* RuSi [#221], uniaxial strain ⊥ (111), zero transverse strain: r2SCAN meta-GGA small-strain longitudinal modulus 378 GPa